DFT results

[r²SCAN+U] triclinic Ca2MnSbO6 in P-1: effective mass m_n* for electrons 22° away from [1−10] = 1.6 m_0, electron effective mass in a direction tilted 22 degrees from the perpendicular to the ab plane = 1.8 m_0, effective mass m_n* for electrons 6° away from [110] = 3.8 m_0
[r²SCAN+rVV10] orthorhombic CsNa2BSe3 in Pmmn: electron effective mass along [100] = 0.70 m_0, electron m* (∥ c) = 4.0 m_0, effective electron mass in the b direction = 4.6 m_0
[r²SCAN+rVV10] BSF in Amm2: electron effective mass along [100] = 0.27 m_0, effective electron mass in the b direction = 2.1 m_0, electron m* (∥ c) = 3.1 m_0
[r²SCAN+rVV10] trigonal K6OTe2 in P-3m1: m_n* parallel to the (001) plane = 0.35 m_0, electron m* (∥ c) = 0.33 m_0
[r²SCAN+U] BaZnVF7 in P21/c: effective electron mass at 11° to the c direction = 38 m_0
[r²SCAN+rVV10] ErPuI6 in R-3: electron m* (∥ c) = 38 m_0
[DFT (r2SCAN)] orthorhombic ScCm2TaO7 in Imma: electron effective mass along [100] = 0.78 m_0, electron m* (∥ c) = 0.81 m_0, effective electron mass in the b direction = 0.97 m_0
[DFT (r2SCAN)] tetragonal copper thiophosphate (Cu3PS4) in I-42m: m_n* parallel to the (001) plane = 0.56 m_0, electron m* (∥ c) = 1.4 m_0
[r²SCAN+rVV10] monoclinic ordered CaSe0.75S0.25 in P2/c: effective mass m_n* for electrons 8° away from [10−1] = 0.40 m_0, electron effective mass perpendicular to that direction = 0.41 m_0
[r²SCAN+rVV10] Ba2InCrTe5 in Cmc21: electron effective mass along [100] = 0.41 m_0, electron m* (∥ c) = 0.63 m_0
[r²SCAN+U] monoclinic MgNiP2O7 in C2: electron effective mass along [100] = 44 m_0
[r²SCAN+U+rVV10] monoclinic KCuCoBr5 in C2/c: electron m* (∥ c) = 2.5 m_0